Task: estimate the PBEsol result for Ti6IrCo (I4/mmm, tetragonal) (under +2.25% shear between [110] and [001]).
Answer: mean nearest-neighbour distance 2.633 Å, shortest center-to-vertex distance in the Ti coordination polyhedron 2.589 Å and distance from titanium to the furthest atom in its first coordination sphere 3.323 Å

Task: estimate the PBEsol result for Ba2TiOS3 (Immm, orthorhombic).
Answer: polycrystalline shear wave velocity 2.758 km/s and Debye temperature from elastic constants 328.1 K

Task: estimate the PET-MAD-S 1.6 (machine-learned potential) result for RbAgC2N2 (R-3m, rhombohedral).
Answer: frequency of the lowest Γ-point optical mode (negative values denote imaginary frequencies) 39.92 cm⁻¹

Q: What does PET-MAD-S 1.6+D3(BJ) (machine-learned potential) give for C4H16Cl6N2Pt (Immm, orthorhombic) (4 GPa)?
A: The V/N is 10.5 Å³ per atom.